Formula  Space group  Case  Theory  Remark  Result
an adatom of K on free-standing monolayer h-BN  -  -  r²SCAN+rVV10 + SOC  such values missed their lab check  (0/+1) donor level above the valence band 2.81 eV; vacuum-referenced (+1/0) charge transition level -3.23 eV
rhombohedral YOF  R-3m  Si_i  DD-RSH-CAM  a lower state may be missing; the guest may have taken a host atom's site; the host's gap may be too wide; this method missed its lab check  (+2/+4) transition level above the valence band 5.02 eV; (+2/+4) transition level below the conduction band 3.51 eV
Ta_W in freestanding 1L WSe2 (2H phase, biaxial strain ε = +2%)  -  -  HSE  such values missed their lab check  (-1/0) acceptor level above the valence band 0.55 eV; (-1/0) acceptor level below the conduction band 1.24 eV; vacuum-referenced (0/-1) charge transition level -5.01 eV
monoclinic HfO2  P2_1/c  Ir_Hf  HSE  spin-orbit coupling matters here, and is left out; less sure for a partly filled d or f shell; a charge may not be stable; the carriers may be the host's own; the host's gap may be too narrow  (+2/+3) triple donor level above the valence band 0.06 eV; (+2/+3) triple donor level below the conduction band 5.63 eV
tetragonal BaTiO3  P4mm  Na_Ti  HSE  the perfect host is probably unstable at 0 K; the host's gap is unsure  (-3/0) transition level above the valence band 0.52 eV; (-3/0) transition level below the conduction band 2.85 eV
2H-MoSe2  P6_3/mmc  B_Se  DD-RSH-CAM  -  (-1/0) acceptor level above the valence band 0.25 eV; (-1/0) acceptor level below the conduction band 1.14 eV
GeAsSe  Pnna  Si_i  HSE  a lower state may be missing; the guest may have taken a host atom's site; this method missed its lab check  (0/+1) donor level above the valence band 1.09 eV; (0/+1) donor level below the conduction band 1.22 eV
alpha-Si3N4  P31c  P_N, Wyckoff 6c, CN = 3 (Si), d_avg = 1.73 Å  DD-RSH-CAM  -  (+1/+2) double donor level above the valence band 1.24 eV; (+1/+2) double donor level below the conduction band 6.01 eV; (0/+1) donor level above the valence band 1.63 eV; (0/+1) donor level below the conduction band 5.62 eV; (-2/0) transition level above the valence band 5.68 eV; (-2/0) transition level below the conduction band 1.58 eV
diamond cubic Si  -  (As_Si–V_Si) defect complex, net spin moment: 1 μB for charge 0, 0 μB for charge -1  DD-r²SCAN  the spin is unsure  (-1/0) acceptor level above the valence band 0.83 eV; (-1/0) acceptor level below the conduction band 0.32 eV
zinc-blende AlP  F-43m  Ti_i  r²SCAN with HSE06 band edges  a lower state may be missing; less sure for a partly filled d or f shell; an unsure finite-size correction; a charge may not be stable  (+2/+3) triple donor level above the valence band 0.32 eV; (+2/+3) triple donor level below the conduction band 1.97 eV
α-GeTe  -  Li_Ge  r²SCAN+rVV10 with HSE06 band edges + a hydrogenic model with r²SCAN's band mass  spin-orbit coupling matters here, and is left out; this method missed its lab check  (-1/0) acceptor level above the valence band 0.00 eV; (-1/0) acceptor level below the conduction band 0.72 eV
zircon (ZrSiO4)  -  (V_O–V_O) defect complex, energetically preferred configuration in each charge state  r²SCAN  not checked against measurements  (0/+1) donor level above the valence band 3.09 eV; rate of change with pressure of E_T − E_V for the (+1/0) level -8 meV/GPa; pressure coefficient of E_C − ε(+1/0) 35 meV/GPa
cristobalite-like GeSe2  I-42d  C on Se's site  HSE  the host's gap may be too narrow  (-1/0) acceptor level above the valence band 0.67 eV; (-1/0) acceptor level below the conduction band 1.81 eV; (-2/-1) double acceptor level above the valence band 1.62 eV; (-2/-1) double acceptor level below the conduction band 0.87 eV
sapphire (Al2O3)  -  C_i, spin state with total moment 0 μB for defect charge +2 and 1 μB for defect charge +1, metastable form of the defect at charge +2  HSE  the same atoms are lower as another defect; one charge is never the lowest (negative U)  (+1/+2) double donor level above the valence band 4.12 eV; (+1/+2) double donor level below the conduction band 4.00 eV
InAl7N8  Cm  Au on Al's site, an ordered alloy, on the 4b site with 4 N neighbours at a mean 1.90 Å  DD-RSH-CAM  spin-orbit coupling matters here, and is left out; less sure for a partly filled d or f shell; a lower state may be missing  (0/+1) donor level above the valence band 1.44 eV; (0/+1) donor level below the conduction band 3.79 eV; (-1/0) acceptor level above the valence band 2.16 eV; (-1/0) acceptor level below the conduction band 3.07 eV
4H-SiC  -  La_C, site 2b, first coordination shell 4 × Si, average site–Si distance 1.88 Å  DD-RSH-CAM  less sure for a partly filled d or f shell; an unsure finite-size correction; this method missed its lab check  (+3/+5) transition level above the valence band 0.39 eV; (+3/+5) transition level below the conduction band 2.95 eV
B-Nb2O5  C2/c  Cr_Nb  r²SCAN with HSE06 band edges  less sure for a partly filled d or f shell; a charge may not be stable; the host's gap is unsure; this method missed its lab check  (-1/0) acceptor level above the valence band 2.24 eV; (-1/0) acceptor level below the conduction band 1.82 eV; (-2/-1) double acceptor level above the valence band 2.28 eV; (-2/-1) double acceptor level below the conduction band 1.78 eV
hexagonal CdS  -  H_S  HSE06 + a hydrogenic model with r²SCAN's band mass  this method missed its lab check  (0/+1) donor level above the valence band 2.20 eV; (0/+1) donor level below the conduction band 0.03 eV
zinc-blende ZnSe  F-43m  Mo_i  r²SCAN with HSE06 band edges  a lower state may be missing; less sure for a partly filled d or f shell; an unsure finite-size correction; the host's gap may be too narrow  (+2/+3) triple donor level above the valence band 0.62 eV; (+2/+3) triple donor level below the conduction band 1.80 eV
wurtzite ZnO  P63mc  Sn on Zn's site  HSE  a less sure level; the host's gap may be too narrow  (+1/+2) double donor level above the valence band 2.29 eV; (+1/+2) double donor level below the conduction band 0.25 eV
extra In atom in porous OSG (SiCOH) with CH3:Si = 2:3  -  averaged over the lowest-energy site in each cell  r²SCAN  not checked against measurements; the glass is a bond-switching model  (0/+1) donor level above the valence band 4.22 eV
α-quartz SiO2  P3221  interstitial N, net spin 1 μB at charge -2 and 0 μB at charge -3, in a metastable form at charge -2  HISS  one charge is never the lowest (negative U); an unsure charge correction; this method missed its lab check  (-3/-2) triple acceptor level above the valence band 6.30 eV; (-3/-2) triple acceptor level below the conduction band 2.67 eV
Zn2SnO4  P4_122  Br_O, Wyckoff site 8d, coordinated by 3 Zn and 1 Sn at an average distance of 2.04 Å  DD-RSH-CAM + a hydrogenic model with r²SCAN's band mass  the host's gap may be too wide; this method missed its lab check  (0/+1) donor level above the valence band 4.75 eV; (0/+1) donor level below the conduction band 0.03 eV
interstitial Ga atom in organosilicate glass (SiCOH) with CH3:Si = 1:1  -  averaged over the lowest-energy site in each cell  PBEsol on r²SCAN geometries  not checked against measurements; the glass is a bond-switching model  (0/+1) donor level above the valence band 3.84 eV
vacancy of Pd in free-standing monolayer PdS2 (pentagonal)  -  -  r²SCAN+rVV10  such values missed their lab check  (-2/-1) double acceptor level above the valence band 2.06 eV; (-2/-1) double acceptor level below the conduction band -0.62 eV; vacuum-referenced (-1/-2) charge transition level -3.69 eV
ZrO2  Pca21  interstitial Ni  r²SCAN with HSE06 band edges  a lower state may be missing; less sure for a partly filled d or f shell; the host's gap may be too narrow  (+3/+4) transition level above the valence band 0.82 eV; (+3/+4) transition level below the conduction band 4.68 eV; (+2/+3) triple donor level above the valence band 1.22 eV; (+2/+3) triple donor level below the conduction band 4.28 eV; (+1/+2) double donor level above the valence band 2.52 eV; (+1/+2) double donor level below the conduction band 2.98 eV
InGaZnO4  P2/m  (Li_Zn–V_O) defect complex, ordered cations, at the O site with nearest neighbours 3 In + 1 Zn (d_avg = 2.12 Å), spin moment 1 μB in the 0 charge state and 0 μB in the -1 charge state  DD-r²SCAN  one charge is never the lowest (negative U)  (-1/0) acceptor level above the valence band 3.51 eV; (-1/0) acceptor level below the conduction band 0.57 eV
Al7BN8  Cm  interstitial Zn, an ordered alloy  HSE  a lower state may be missing; the guest may have taken a host atom's site; the host's gap may be too narrow; this method missed its lab check  (+1/+2) double donor level above the valence band 2.83 eV; (+1/+2) double donor level below the conduction band 2.23 eV; (0/+1) donor level above the valence band 3.44 eV; (0/+1) donor level below the conduction band 1.61 eV
Ge interstitial in hydrogenated amorphous silicon nitride (a-SiN:H, 20 at.% H)  -  averaged over the lowest-energy site in each cell  r²SCAN  not checked against measurements; the glass is a bond-switching model; the guest binds to a flaw of the glass in some cells; a charge between them is left out, as it didn't stay on the guest; inside a band  (+2/+4) transition level above the valence band -0.67 eV
W-for-Te substitution in a freestanding 2H-phase WTe2 monolayer  -  -  HSE  such values missed their lab check  (0/+1) donor level above the valence band 0.46 eV; (0/+1) donor level below the conduction band 1.06 eV; vacuum-referenced (+1/0) charge transition level -4.54 eV; (-1/0) acceptor level above the valence band 1.02 eV; (-1/0) acceptor level below the conduction band 0.51 eV; vacuum-referenced (0/-1) charge transition level -3.98 eV
oxygen interstitial (O_i) in amorphous In-Zn oxide with In:Zn = 1:1  -  at a site where it rests at charge 0 as a peroxide ion, with O bonded to Zn at 2.16 Å, In at 2.18 Å, In at 2.30 Å, and O bonded to Zn at 2.16 Å, In at 2.16 Å, In at 2.39 Å  HSE06 (relaxed in HSE06)  a learned potential made the glass; not checked against measurements, and a related check on crystals missed; one site in one model  (-2/0) transition level above the valence band 1.40 eV
tungstenite (WS2)  P6_3/mmc  Zn_i  DD-RSH-CAM  a lower state may be missing; this method missed its lab check  (+1/+2) double donor level above the valence band 0.57 eV; (+1/+2) double donor level below the conduction band 1.05 eV; (0/+1) donor level above the valence band 0.93 eV; (0/+1) donor level below the conduction band 0.69 eV